First-principles data

gas-phase oxidative addition RhCp(CO) + PH3 → RhH(PH2)Cp(CO) by ωB97X-D3(BJ) => Hirshfeld partial charge on Rh in the reaction product 0.28 e